According to PET-MAD-S 1.6 (machine-learned potential), V$_{3}$C$_{2}$Si [P6$_{3}$/mmc] has a Voigt–Reuss–Hill shear modulus of 140.1 GPa, an aggregate Young's modulus Y (VRH) of 344.8 GPa, an elastic stiffness constant C$_{11}$ of 379.4 GPa, an elastic stiffness constant C$_{12}$ of 110.1 GPa, an elastic stiffness constant C$_{13}$ of 135.6 GPa and an elastic stiffness constant C$_{33}$ of 401.2 GPa. At the PET-OMAD-S (machine-learned potential) level, Ga6AlP3Sb4 [R3m] shows a Voigt–Reuss–Hill shear modulus of 30.02 GPa, an aggregate Young's modulus Y (VRH) of 76.95 GPa, an elastic stiffness constant C$_{11}$ of 100.9 GPa, an elastic stiffness constant C$_{12}$ of 37.30 GPa, an elastic stiffness constant C$_{13}$ of 33.70 GPa and an elastic stiffness constant C$_{33}$ of 118.6 GPa. At the Stillinger-Weber (force field) level, Cd7S2Se3Te2 [R3m] shows a Voigt–Reuss–Hill shear modulus of 27.99 GPa, an aggregate Young's modulus Y (VRH) of 70.88 GPa, an elastic stiffness constant C$_{11}$ of 87.47 GPa, an elastic stiffness constant C$_{12}$ of 31.34 GPa, an elastic stiffness constant C$_{13}$ of 30.02 GPa and an elastic stiffness constant C$_{33}$ of 97.42 GPa. According to SevenNet-0 (machine-learned potential), Ir$_{3}$CoSb$_{4}$Te$_{4}$ [R3] has a Voigt–Reuss–Hill shear modulus of 33.24 GPa, an aggregate Young's modulus Y (VRH) of 90.92 GPa, a Γ-point frequency of the computational cell's topmost phonon branch of 162.4 cm-1, a mixing enthalpy with respect to P213 IrSbTe and P213 CoSbTe of -4.845 meV/atom, a polycrystalline Poisson's ratio ν (Hill average) of 0.367 and a speed of sound (longitudinal, polycrystalline) of 3.962 km/s. According to PET-OMat-S+D3(BJ) (machine-learned potential), InAu2AsS4 [P1] has a Voigt–Reuss–Hill shear modulus of 8.94 GPa, an aggregate Young's modulus Y (VRH) of 23.47 GPa, a polycrystalline Poisson's ratio ν (Hill average) of 0.313, a speed of sound (longitudinal, polycrystalline) of 2.297 km/s, a speed of sound (shear waves, polycrystal) of 1.198 km/s and a Θ$_{D}$ (elastic) of 138.9 K. At the PET-MAD-S 1.6 (machine-learned potential) level, AlVTiN [P$\bar{6}$m2] shows a Voigt–Reuss–Hill shear modulus of 110.4 GPa, an aggregate Young's modulus Y (VRH) of 266.1 GPa, an elastic stiffness constant C$_{11}$ of 263.6 GPa, an elastic stiffness constant C$_{12}$ of 54.67 GPa, an elastic stiffness constant C$_{13}$ of 103.5 GPa and an elastic stiffness constant C$_{33}$ of 327.0 GPa. According to DFT-PBEsol, Pb2SnSSe2 [Imm2] has a Voigt–Reuss–Hill shear modulus of 30.43 GPa, an aggregate Young's modulus Y (VRH) of 77.32 GPa, a polycrystalline Poisson's ratio ν (Hill average) of 0.270, a speed of sound (longitudinal, polycrystalline) of 3.594 km/s, a speed of sound (shear waves, polycrystal) of 2.017 km/s and a Θ$_{D}$ (elastic) of 223.4 K. According to DFT-PBEsol, Ti3InN [Pm-3m] has a Voigt–Reuss–Hill shear modulus of 33.14 GPa, an aggregate Young's modulus Y (VRH) of 93.27 GPa, an elastic stiffness constant C$_{11}$ of 193.1 GPa, an elastic stiffness constant C$_{12}$ of 154.6 GPa, an elastic stiffness constant C$_{44}$ of 47.73 GPa and a polycrystalline Poisson's ratio ν (Hill average) of 0.407. According to PET-OMat-S (machine-learned potential), NbMg$_{3}$N$_{3}$ [Cmcm] has a Voigt–Reuss–Hill shear modulus of 49.17 GPa, an aggregate Young's modulus Y (VRH) of 127.6 GPa, a Γ-point frequency of the computational cell's topmost phonon branch of 802.6 cm-1, a polycrystalline Poisson's ratio ν (Hill average) of 0.298, a speed of sound (longitudinal, polycrystalline) of 6.784 km/s and a speed of sound (shear waves, polycrystal) of 3.641 km/s. According to PET-OMAD-S+D3(BJ) (machine-learned potential), CuLi$_{2}$PS$_{4}$ [I$\bar{4}$] has a Voigt–Reuss–Hill shear modulus of 17.54 GPa, an aggregate Young's modulus Y (VRH) of 47.39 GPa, an elastic stiffness constant C$_{11}$ of 71.60 GPa, an elastic stiffness constant C$_{12}$ of 38.26 GPa, an elastic stiffness constant C$_{13}$ of 48.15 GPa and an elastic stiffness constant C$_{33}$ of 64.83 GPa. At the PET-OMAD-S (machine-learned potential) level, Cd$_{2}$BaO$_{3}$ [P$\bar{3}$m1] shows a Voigt–Reuss–Hill shear modulus of 37.35 GPa, an aggregate Young's modulus Y (VRH) of 100.9 GPa, an elastic stiffness constant C$_{11}$ of 169.6 GPa, an elastic stiffness constant C$_{12}$ of 98.71 GPa, an elastic stiffness constant C$_{13}$ of 79.32 GPa and an elastic stiffness constant C$_{33}$ of 160.5 GPa. At the MACE-MPA-0 (machine-learned potential) level, IrLaAsO [P4/nmm] shows a Voigt–Reuss–Hill shear modulus of 53.69 GPa, an aggregate Young's modulus Y (VRH) of 139.7 GPa, an elastic stiffness constant C$_{11}$ of 212.1 GPa, an elastic stiffness constant C$_{12}$ of 99.04 GPa, an elastic stiffness constant C$_{13}$ of 77.35 GPa and an elastic stiffness constant C$_{33}$ of 146.4 GPa. At the PET-OMAD-S (machine-learned potential) level, Zr$_{4}$Se$_{3}$S [I4mm] shows a Voigt–Reuss–Hill shear modulus of 42.79 GPa, an aggregate Young's modulus Y (VRH) of 109.4 GPa, a Γ-point frequency of the computational cell's topmost phonon branch of 278.5 cm-1, a mixing enthalpy with respect to P4/nmm ZrS and P4/nmm ZrSe of 13.50 meV/atom, a polycrystalline Poisson's ratio ν (Hill average) of 0.278 and a speed of sound (longitudinal, polycrystalline) of 4.510 km/s. According to SevenNet-0 (machine-learned potential), ScYLa$_{2}$O$_{6}$ [R3] has a Voigt–Reuss–Hill shear modulus of 45.70 GPa, an aggregate Young's modulus Y (VRH) of 122.2 GPa, a Γ-point frequency of the computational cell's topmost phonon branch of 549.8 cm-1, a polycrystalline Poisson's ratio ν (Hill average) of 0.338, a speed of sound (longitudinal, polycrystalline) of 5.858 km/s and a speed of sound (shear waves, polycrystal) of 2.901 km/s. According to DFT-PBEsol, NaCaCdBi [F-43m] has a Voigt–Reuss–Hill shear modulus of 20.61 GPa, an aggregate Young's modulus Y (VRH) of 50.87 GPa, an elastic stiffness constant C$_{11}$ of 56.87 GPa, an elastic stiffness constant C$_{12}$ of 19.37 GPa, an elastic stiffness constant C$_{44}$ of 21.96 GPa and a polycrystalline Poisson's ratio ν (Hill average) of 0.234. At the PET-MAD-S 1.6 (machine-learned potential) level, W$_{2}$Nb$_{2}$CN$_{3}$ [P3m1] shows a Voigt–Reuss–Hill shear modulus of 195.7 GPa, an aggregate Young's modulus Y (VRH) of 473.3 GPa, an elastic stiffness constant C$_{11}$ of 502.1 GPa, an elastic stiffness constant C$_{12}$ of 168.1 GPa, an elastic stiffness constant C$_{13}$ of 131.1 GPa and an elastic stiffness constant C$_{33}$ of 576.7 GPa.